HSE predicts that the (010) surface of AgCdInS3 [Cm] (4.1 Å film) has a computed min. direct gap of 2.639 eV.
r²SCAN gives the (100) surface of BaMnIrAs2 [I-4m2] (7.9 Å film) (remark: not the ground state) a work function Φ of 3.2 eV.
r²SCAN gives indium at the tin position (In_{Sn}) in Zr6IrSn2 intermetallic [P-62m, No. 189] (substituted fraction x = 1/6) a D(E) averaged from about 0.4 eV below to about 0.4 eV above EF of 0.936 states/eV per atom.
GGA-PBEsol predicts that a neutral tungsten vacancy (V_{W}) in WMoRh2Co4 intermetallic [Amm2, No. 38] (32 atoms/cell) has a D(E) averaged from about 0.4 eV below to about 0.4 eV above EF of 1.064 states/eV per atom, a spin polarization near the Fermi level of -2.58 %, a total spin magnetic moment of the cell of 0.935 μ_B and a max. atomic spin moment ms of 0.604 μ_B.
r²SCAN predicts that Cs2AlHF4 [P4/mmm, No. 123] has an arithmetic mean of the Voigt and Reuss shear moduli of 15.99 GPa, a Young's modulus (Voigt–Reuss–Hill average) of 40.02 GPa, an elastic stiffness c11 of 51.45 GPa, an elastic stiffness c12 of 5.67 GPa, an elastic stiffness c13 of 18.42 GPa and an elastic stiffness c33 of 56.59 GPa.
LDA predicts that a neutral Te vacancy (site 7 of 7) in CdHgZn5Te7 [R3m] (42-atom cell) has a computed largest spacing between adjacent energy levels near the Fermi level of 0.546 eV and a computed E_gap (HOMO-LUMO) of 0.546 eV.
LDA predicts that the (111) facet of Fe (iron) [Fm-3m, No. 225] (t_film = 9.8 Å) (remark: doubtful: it includes the strain energy of another functional's geometry) has an E_surf of 3.4 J m⁻². As measured, Fe (δ, Im-3m) has a mean surface energy of 2.22 J/m² (high temperature, near melting point).
MACE-MPA-0 (machine-learned potential) predicts that Mg3TaPd4 intermetallic [P4/mmm, No. 123] has a wavenumber of the lowest-lying optical phonon at the Brillouin zone centre (negative if imaginary) of 54.50 cm^-1.
SOGGA gives NiAs-type aluminum arsenide a D(E) averaged from about 0.4 eV below to about 0.4 eV above EF of 0.217 states/eV per atom.
r²SCAN gives bromine at the oxygen position (Br_{O}) (5-fold site) in barium iridium oxide (Ba4Ir2O9) [P-3m1, No. 164] (substituted fraction x = 1/18) a D(E) averaged from about 0.4 eV below to about 0.4 eV above EF of 0.288 states/eV per atom, a spin polarization near the Fermi level of -75.54 %, a total spin magnetic moment of the cell of 7 μ_B and a max. atomic spin moment ms of 0.922 μ_B.
HSE predicts that Na substituting for Pt in PtS [P42/mmc] (1 in 16) has a computed largest spacing between adjacent energy levels near the Fermi level of 1.294 eV and a computed E_gap (HOMO-LUMO) of 0.000 eV. Experiment gives PtS (tetragonal, B17, P42/mmc) a band gap of 0.64 eV (polycrystal, thermal gap, p-type).
GGA-PBEsol gives TaW3Mo4 intermetallic [P2/m, No. 10] a S-wave velocity of the polycrystalline material of 3.016 km s⁻¹ and an elastic Debye temperature θD of 400.3 K.